At the r2SCAN+rVV10 level, the reaction O-H* + HfCp(NMe2)3 → O-Hf(C5H5)(NMe2)2* + HNMe2 (HfCp(NMe2)3 = (cyclopentadienyl)tris(dimethylamido)hafnium) at a full inhibitor layer of 1,2,4-triazole (bound by triazole + OH* → C2H2N3* + H2O; 3.4 per nm²) on amorphous SiO₂ with 4.1×10¹⁴ OH/cm² (simulation cell cross-section 1.45 nm²) (remark: not checked against measurements; from a constrained structure, not a true saddle; one patch of a glass that a learned potential made; the slab has a lower form) shows an apparent barrier (transition state vs. separated reactants) of 0.78 eV, a transition-state energy relative to the adsorbed state of 1.68 eV and a ΔETS, inhibited minus uninhibited surface, each at its best site of 2.37 eV.
At the rev-vdW-DF2//r2SCAN+rVV10 level, the reaction Mo(cht)(CO)3 → Mo(cht)(CO)2* + CO (Mo(cht)(CO)3 = tricarbonyl(cycloheptatriene)molybdenum) at a full inhibitor layer of acetylacetone (enol) (bound by Hacac + NH2* → C5H7O2* + NH3; 3.4 per nm²) on amorphous Si₃N₄ surface with 4.3 NH₂ nm⁻² and 4.3 NH nm⁻² (simulation cell cross-section 1.16 nm²) (remark: not checked against measurements; from a constrained structure, not a true saddle; its edge-sharing tetrahedra may be unusually reactive; one patch of a glass that a learned potential made; the slab has a lower form) shows an apparent barrier (transition state vs. separated reactants) of 5.90 eV, a transition-state energy relative to the adsorbed state of 6.48 eV and a ΔETS, inhibited minus uninhibited surface, each at its best site of 5.17 eV.
At the optB88-vdW//r2SCAN+rVV10 level, the reaction Hf(NMe2)4 → C8H23HfN4* + H* (by C-H scission; Hf(NMe2)4 = tetrakis(dimethylamido)hafnium) at a full inhibitor layer of methanethiol (bound by MeSH → CH3S* + ½ H2; 8.1 per nm²) on bare W(110) (1.48 nm² cell) (remark: not checked against measurements) shows an apparent barrier (transition state vs. separated reactants) of 2.84 eV, a transition-state energy relative to the adsorbed state of 3.78 eV and a ΔETS, inhibited minus uninhibited surface, each at its best site of 5.77 eV.
According to rev-vdW-DF2//r2SCAN+rVV10, the reaction Hf(NMe2)4 → Hf(NMe2)3* + NMe2* (Hf(NMe2)4 = tetrakis(dimethylamido)hafnium) at a full inhibitor layer of acetylacetone (enol) (bound by Hacac → C5H7O2* + ½ H2; 2.5 per nm²), less one molecule per cell, on bare Ru(0001) surface (simulation cell cross-section 1.57 nm²) (remark: not checked against measurements; from a constrained structure, not a true saddle; the inhibitors move aside, over an unknown barrier) has an apparent barrier (transition state vs. separated reactants) of 0.94 eV, a transition-state energy relative to the adsorbed state of 1.76 eV and a ΔETS, inhibited minus uninhibited surface, each at its best site of 3.50 eV.